First-principles data

1. CuPt-ordered Ga2SbAs: PBEsol D_calc 5.447 g/cc, avg. NN distance r_NN 2.503 angstrom, a-axis lattice constant 4.168 angstrom, c-axis length 20.44 angstrom, average distance between Sb and its 4 nearest neighbours 2.605 angstrom
2. thulium iron silicide (TmFe2Si2) (I4/mmm, tetragonal): PBE formation energy -0.58 eV atom⁻¹
3. Au2Ni2Pd2InGe (P3m1), 2 + 2 superlattice: PBEsol (remark: doubtful) electronic DOS in a window of about ±0.4 eV centered on the Fermi energy 0.773 states/eV per atom
4. tantalum disulfide, two-dimensional (2D) nanosheet, two layers, turned 180°, S over a hollow: MS2 work function φ 6.09 eV
5. barium tantalum oxide (BaTaO3) (Pm-3m, cubic): PBE (remark: doubtful) electronic DOS in a window of about ±0.4 eV centered on the Fermi energy 0.231 states/eV per atom
6. Mg2Cu4SnSi (P-6m2), 1 + 1 superlattice: PBE D_calc 5.930 g/cc, avg. NN distance r_NN 2.470 angstrom, a-axis lattice constant 4.417 angstrom, c-axis length 7.451 angstrom, average distance between Sn and its 14 nearest neighbours 2.993 angstrom, average distance between Si and its 14 nearest neighbours 2.857 angstrom
7. indium monosulfide, two-dimensional (2D) nanosheet: PBE+rVV10L IP 6.41 eV
8. lithium silver bismuth antimonide (Li4Ag2BiSb) (P-4m2, tetragonal), 2 + 2 superlattice: PET-OMat-S (machine-learned potential) formation energy -0.40 eV atom⁻¹
9. Sb2SeTe2, two-dimensional (2D) nanosheet: HSE06@PBE (remark: doubtful) EA 4.34 eV
10. lead hafnium titanium nitride (Pb2HfTiN4) (Pmc21, orthorhombic), 2 + 2 superlattice: PET-OMat-S (machine-learned potential) V/N 17.3 Å3/atom
11. HfZrCN (P3m1), 3 + 3 superlattice: MACE-MPA-0 (machine-learned potential) V/N 12.5 Å3/atom
12. AsSbSe2Te, two-dimensional (2D) nanosheet, two layers, parallel, Se over Se: PBE+D3(BJ) a-axis lattice constant 3.948 angstrom, avg. NN distance r_NN 2.769 angstrom, thickness d from the bottommost to the topmost atom 17.38 angstrom, center-to-center interlayer distance 10.42 angstrom